We ran HSE06@PBE on BaSrZrSnO6 (space group Pmmm, No. 47) and found that its calculated bandgap is 5.42 eV. When Ca4PSbO (space group I4mm, No. 107) is calculated with PBEsol, the lattice parameter along the a axis is 4.534 angstrom, the c is 15.89 angstrom, the density ρ is 3.346 g/cm3, the average nearest-neighbour interatomic distance is 2.570 angstrom and the minimum interatomic distance is 2.276 angstrom. We ran HSE06@PBE on the (11-20) surface of MgCdS2 (space group R-3m) (7.6 Å film) and found that its ionization potential is 5.87 eV. When aluminum on the tin site (Al_Sn) in MgZnSnO4 (space group Imma, No. 74) (1/4 substitution) is calculated with PBE (remark: doubtful: it includes the strain energy of another functional's geometry), the ΔE_sub is -2.19 eV. We ran LDA on neutral tantalum on the titanium site (Ta_Ti) in TiTaSi4 (space group Amm2, No. 38) (30-atom simulation cell) and found that its DOS near E_F (about ±0.4 eV) is 0.433 states/eV per atom. We ran PBE+D3(BJ) on a neutral Bi vacancy in Bi2Te3 (space group R-3m) (35-atom cell) and found that its mean radial shift ⟨Δr⟩ of the defect's first neighbours (negative if inward) is -0.019 angstrom and its maximum host-atom displacement is 0.142 angstrom. We ran r2SCAN+rVV10 on lead on the gallium site (Pb_Ga) (4-fold site) in Ga4SnO8 (space group C2/m, No. 12) (1/8 substitution) (remark: doubtful: it includes the strain energy of another functional's geometry) and found that its ΔE_sub is 4.36 eV. We ran PBE on the (111) surface of L12 MnNi3 (space group Pm-3m) (6.2 Å film) and found that its magnetic moment per atom is 1.38 Bohr magnetons per atom. When a TlSe-type thallium indium ditelluride(101) slab (space group I4/mcm, No. 140) (10.7 Å thin film) is calculated with LDA, the CBM depth below vacuum is 4.38 eV. We ran PBE on an atomically thin sheet of ordered Ta0.5Nb0.5OS (space group Cm, No. 8) (1-layer-thick film) (remark: doubtful: it includes the strain energy of another functional's geometry) and found that its formation energy is -1.68 eV/atom. When gallium on the nickel site (Ga_Ni) in nickel(II) oxide (NiO) (space group R-3m, No. 166) (1/14 substitution) is calculated with PBE+U (remark: doubtful: the moment doesn't fit the electron count, so bands are partly filled on this k-mesh), the net spin magnetisation per cell is 1.219 μ_B and the largest single-site spin moment (m_max) is 1.706 μ_B. We ran PBEsol on the (001) surface of Ti3Sn (space group Cmcm) (7.0 Å film) and found that its surface energy γ is 1.84 J m-2.